DFT results

Mo3Si in Pm-3n, No. 223, Be interstitial migration / RPBE on r2SCAN geometries (remark: not checked against measurements) / migration barrier in all three dimensions: 0.07 eV / transition-state solution energy of Be, highest saddle, vs. elemental bulk Be: 4.33 eV
diffusion of the pair of substitutional Cu and a vacancy on Si sites along the (110) twin boundary in MnP-type NiSi / DFT-PBEsol (remark: not checked against measurements; a path might leave an antisite behind) / diffusion barrier along [001]: 1.52 eV / diffusion barrier along [1-10]: 1.52 eV / minimum migration barrier over directions, relative to the bulk value: 0.38 eV / migration barrier in the easiest direction minus the bulk's, plus the segregation energy: -1.04 eV
diffusion of the pair of substitutional Ti and a vacancy on Al sites in bulk θ-CuAl2 / DFT-r2SCAN (remark: not checked against measurements) / activation barrier for migration: 1.50 eV
zinc-blende ZnS, Au interstitial migration, path: the lowest for long-range travel, charge +1 / DFT-r2SCAN (remark: not checked against measurements) / migration energy ΔE_m: 0.74 eV / migration volume (positive if pressure raises the barrier): -4.8 Å^3 / strain derivative of the migration barrier for biaxial strain in the (001) plane (tensile positive), minimum over orientations: 10 meV/% / dE_m/dε for in-plane biaxial strain, (001) plane (ε > 0 in tension, max. over orientations): 23 meV/% / min. dE_m/dε over orientations (uniaxial stress ∥ [110], tensile ε > 0): -37 meV/% / maximum strain derivative of the migration barrier over orientations, uniaxial stress along [110] (tensile strain positive): 48 meV/%
V2N in P-31m, No. 162, Sb interstitial migration / optB86b-vdW on r2SCAN geometries (remark: not checked against measurements) / in-plane migration barrier, (001) plane: 2.48 eV / upper bound on the barrier to 3D long-range migration, E_m: 3.19 eV / transition-state solution energy of Sb, highest saddle, vs. elemental bulk Sb: 9.41 eV
BN in F-43m, No. 216, In interstitial migration, path: the lowest for long-range travel, charge +1 / DFT-PBEsol (remark: not checked against measurements) / migration energy ΔE_m: 5.99 eV / migration volume (positive if pressure raises the barrier): 0.6 Å^3 / strain derivative of the migration barrier for biaxial strain in the (001) plane (tensile positive), minimum over orientations: -52 meV/% / dE_m/dε for in-plane biaxial strain, (001) plane (ε > 0 in tension, max. over orientations): 32 meV/% / min. dE_m/dε over orientations (uniaxial stress ∥ [110], tensile ε > 0): -183 meV/% / maximum strain derivative of the migration barrier over orientations, uniaxial stress along [110] (tensile strain positive): 215 meV/%
NbB2 in P6/mmm, Ca migration by the vacancy mechanism, on Nb's site, paired with a vacancy of Nb / DFT-r2SCAN (remark: not checked against measurements; the ideal crystal is unstable in this method; activation energies built on it missed their lab check) / in-plane migration barrier, (001) plane: 6.16 eV / upper bound on the barrier to 3D long-range migration, E_m: 9.38 eV / highest transition-state energy among the impurity hops, referenced to the ground-state impurity–vacancy complex: 4.60 eV
Ti3SiC2 in P63/mmc, No. 194, vacancy-mediated migration of Hf, occupying the Si lattice site, associated with a missing Si atom / DFT-r2SCAN (remark: not checked against measurements; activation energies built on it missed their lab check) / in-plane migration barrier, (001) plane: 1.10 eV / highest transition-state energy among the impurity hops, referenced to the ground-state impurity–vacancy complex: 1.10 eV
HfB2 in P6/mmm, No. 191, vanadium interstitial migration / PBEsol on r2SCAN geometries (remark: not checked against measurements) / in-plane migration barrier, (001) plane: 1.05 eV / migration barrier in all three dimensions: 1.16 eV / true interstitial energy above the ground-state configuration on a host lattice site: 0.39 eV / interstitial migration energy E_m along a path that never takes a substitutional site: 0.66 eV
Mo3Al in Pm-3n, Ge migration by the vacancy mechanism, starting from Ge on Mo's site and a vacancy of Mo, whose lowest pair has Ge moved to Al's site / PBEsol on r2SCAN geometries (remark: not checked against measurements; an upper bound; activation energies built on it missed their lab check) / migration barrier in all three dimensions: 3.22 eV / highest transition-state energy among the impurity hops, referenced to the ground-state impurity–vacancy complex: 2.01 eV
IrSi in Pnma, Sb migration by the vacancy mechanism, on Si's site, paired with a vacancy of Si, axes b < a < c / DFT-r2SCAN (remark: not checked against measurements; an upper bound; activation energies built on it missed their lab check) / diffusion barrier along [010]: 1.52 eV / upper bound on the barrier to 3D long-range migration, E_m: 3.16 eV / highest transition-state energy among the impurity hops, referenced to the ground-state impurity–vacancy complex: 1.42 eV
Ni3Si in Pm-3m, No. 221, vacancy-mediated migration of Re, occupying the Ni lattice site, associated with a missing Ni atom / RPBE on r2SCAN geometries (remark: not checked against measurements; activation energies built on it missed their lab check) / migration barrier in all three dimensions: 1.06 eV / highest transition-state energy among the impurity hops, referenced to the ground-state impurity–vacancy complex: 1.06 eV